DFT results

monoclinic HfO2 (space group P21/c), Mg on Hf's site next to interstitial H, net spin 1 μB at charge 0 and 0 μB at charge -1 / HISS (remark: one charge is never the lowest (negative U); the host also self-traps holes; such values missed their lab check) / Franck-Condon photoionization energy for hole release from charge 0 2.95 eV
zinc-blende gallium(III) arsenide, nearest-neighbor H_i–v_As pair, net spin moment of 0 μB for the 0 charge state and 1 μB for the -1, metastable (not ground-state) structure at 0 and -1 / r2SCAN (remark: one charge is never the lowest (negative U); such energies were too low in their lab check) / vertical photoionisation energy for electron release from charge state -1 0.38 eV / vertical transition energy for radiative hole capture, initial charge state -1 0.58 eV